Crystal & Case & Method & Remark & Nuclear quadrupole coupling constant C_Q of ⁶⁷Zn [MHz] & Quadrupolar asymmetry \\
\hline
amorphous InGaZnO$_{4}$ & Zn atom (neighbours O at 1.88, 1.89 and 1.94 Å; nearest metal Zn at 2.84 Å; 2.19 Å from the defect) at an O vacancy (charge +2; the missing O was bonded to 2 In and 2 Zn; nearest metals Zn at 2.2 Å, In at 2.4 Å, In at 2.4 Å, Ga at 3.0 Å and Zn at 3.5 Å) & HSE06 on r2SCAN geometries & such values missed their lab check; a learned potential made the glass; includes a lasting rearrangement of the glass & 51.5 & 0.06 \\